Compound	Space group	Method	Result
zircon (ZrSiO₄)	-	an optimally tuned hybrid (PBE-based, with a spin-orbit correction)	calculated direct–fundamental bandgap difference (optimally tuned hybrid functional) 0.32 eV
antifluorite lithium oxide	-	an optimally tuned hybrid (PBE-based)	calculated direct–fundamental bandgap difference (optimally tuned hybrid functional) 0.54 eV; tuned short-range Hartree–Fock exchange fraction 34.8 %; mean-square spread of the Wannier orbital chosen for optimal tuning 0.92 Å²
tetragonal ZnBeSe₂	I4̄2d, No. 122	an optimally tuned hybrid (PBE-based, with a spin-orbit correction)	calculated direct–fundamental bandgap difference (optimally tuned hybrid functional) 0.00 eV
orthorhombic CaTi₃O₇	Pnma, No. 62	an optimally tuned hybrid (PBE-based)	calculated direct–fundamental bandgap difference (optimally tuned hybrid functional) 0.00 eV; tuned short-range Hartree–Fock exchange fraction 26.8 %; mean-square spread of the Wannier orbital chosen for optimal tuning 1.01 Å²
CuCdAlS3	Cm	an optimally tuned hybrid (PBE-based, with a spin-orbit correction)	calculated direct–fundamental bandgap difference (optimally tuned hybrid functional) 0.00 eV
tetragonal ordered LiIn₀.₅Al₀.₅Te₂	I4̄, No. 82	an optimally tuned hybrid (PBE-based, with a spin-orbit correction)	calculated direct–fundamental bandgap difference (optimally tuned hybrid functional) 0.15 eV
triclinic magnesium pyroborate	-	an optimally tuned hybrid (PBE-based)	calculated direct–fundamental bandgap difference (optimally tuned hybrid functional) 0.09 eV; tuned short-range Hartree–Fock exchange fraction 37.8 %; mean-square spread of the Wannier orbital chosen for optimal tuning 0.88 Å²
tetragonal zinc silicate	I4̄2d, No. 122	an optimally tuned hybrid (PBE-based, with a spin-orbit correction)	calculated direct–fundamental bandgap difference (optimally tuned hybrid functional) 0.07 eV
rhombohedral Ba₂Ag₂Se₃	R3̄m, No. 166	an optimally tuned hybrid (PBE-based, with a spin-orbit correction)	calculated direct–fundamental bandgap difference (optimally tuned hybrid functional) 0.00 eV
hexagonal Bi₂Si₃O₉	P6₃/m, No. 176	an optimally tuned hybrid (PBE-based, with a spin-orbit correction)	calculated direct–fundamental bandgap difference (optimally tuned hybrid functional) 0.00 eV
rhombohedral MgTiN₂	R3̄m, No. 166	an optimally tuned hybrid (PBE-based)	calculated direct–fundamental bandgap difference (optimally tuned hybrid functional) 1.19 eV; tuned short-range Hartree–Fock exchange fraction 14.4 %; mean-square spread of the Wannier orbital chosen for optimal tuning 1.71 Å²
tetragonal CuCd₂GaSe₄	I4̄2m, No. 121	an optimally tuned hybrid (PBE-based, with a spin-orbit correction)	calculated direct–fundamental bandgap difference (optimally tuned hybrid functional) 0.00 eV
tetragonal TlInSe2	I4/mcm	an optimally tuned hybrid (PBE-based, with a spin-orbit correction)	calculated direct–fundamental bandgap difference (optimally tuned hybrid functional) 0.00 eV
monoclinic ordered AgGaTe₁.₅Se₀.₅	C2, No. 5	an optimally tuned hybrid (PBE-based, with a spin-orbit correction)	calculated direct–fundamental bandgap difference (optimally tuned hybrid functional) 0.00 eV
Ba4Hf3O10	I4/mmm	an optimally tuned hybrid (PBE-based, with a spin-orbit correction)	calculated direct–fundamental bandgap difference (optimally tuned hybrid functional) 0.04 eV
tetragonal Ca₄ZnO₅	I4, No. 79	an optimally tuned hybrid (PBE-based, with a spin-orbit correction)	calculated direct–fundamental bandgap difference (optimally tuned hybrid functional) 0.04 eV
monoclinic Cu₂CdGeSeS₃	Cm, No. 8	an optimally tuned hybrid (PBE-based, with a spin-orbit correction)	calculated direct–fundamental bandgap difference (optimally tuned hybrid functional) 0.00 eV
orthorhombic ordered Sr₀.₅Ca₀.₅HfO₃	Imm2, No. 44	an optimally tuned hybrid (PBE-based, with a spin-orbit correction)	calculated direct–fundamental bandgap difference (optimally tuned hybrid functional) 0.00 eV
monoclinic Ba₃Ge₂S₇	P2₁/c, No. 14	an optimally tuned hybrid (PBE-based, with a spin-orbit correction)	calculated direct–fundamental bandgap difference (optimally tuned hybrid functional) 0.14 eV
rhombohedral LiBiS₂	R3̄m, No. 166	an optimally tuned hybrid (PBE-based, with a spin-orbit correction)	calculated direct–fundamental bandgap difference (optimally tuned hybrid functional) 0.00 eV
monoclinic BaSn₃S₄	Cm, No. 8	an optimally tuned hybrid (PBE-based, with a spin-orbit correction)	calculated direct–fundamental bandgap difference (optimally tuned hybrid functional) 0.03 eV
orthorhombic ordered Cd₀.₆Zn₀.₄Te₀.₂Se₀.₈	Imm2, No. 44	an optimally tuned hybrid (PBE-based, with a spin-orbit correction)	calculated direct–fundamental bandgap difference (optimally tuned hybrid functional) 0.00 eV
h-yttrium indium oxide	-	an optimally tuned hybrid (PBE-based, with a spin-orbit correction)	calculated direct–fundamental bandgap difference (optimally tuned hybrid functional) 0.29 eV
orthorhombic Cu₂GeSe₂S	Cmc2₁, No. 36	an optimally tuned hybrid (PBE-based, with a spin-orbit correction)	calculated direct–fundamental bandgap difference (optimally tuned hybrid functional) 0.00 eV
monoclinic lanthanum beryllate	C2/c, No. 15	an optimally tuned hybrid (PBE-based, with a spin-orbit correction)	calculated direct–fundamental bandgap difference (optimally tuned hybrid functional) 0.02 eV
monoclinic ordered ZnSiAs₁.₅P₀.₅	C2, No. 5	an optimally tuned hybrid (PBE-based, with a spin-orbit correction)	calculated direct–fundamental bandgap difference (optimally tuned hybrid functional) 0.00 eV
monoclinic K₃ReN₃	P2₁/c, No. 14	an optimally tuned hybrid (PBE-based, with a spin-orbit correction)	calculated direct–fundamental bandgap difference (optimally tuned hybrid functional) 0.11 eV
double perovskite barium indium tantalate	-	an optimally tuned hybrid (PBE-based, with a spin-orbit correction)	calculated direct–fundamental bandgap difference (optimally tuned hybrid functional) 0.00 eV
tetragonal Rb₃W₂N₅	I4₁, No. 80	an optimally tuned hybrid (PBE-based, with a spin-orbit correction)	calculated direct–fundamental bandgap difference (optimally tuned hybrid functional) 0.02 eV
orthorhombic silver(III) oxide	Fdd2, No. 43	an optimally tuned hybrid (PBE-based, with a spin-orbit correction)	calculated direct–fundamental bandgap difference (optimally tuned hybrid functional) 0.16 eV
wurtzite-stannite Cu2CdGeS4	Pmn21	an optimally tuned hybrid (PBE-based, with a spin-orbit correction)	calculated direct–fundamental bandgap difference (optimally tuned hybrid functional) 0.00 eV
rhombohedral Y₄Ti₃GeO₁₄	R3̄m, No. 166	an optimally tuned hybrid (PBE-based, with a spin-orbit correction)	calculated direct–fundamental bandgap difference (optimally tuned hybrid functional) 0.19 eV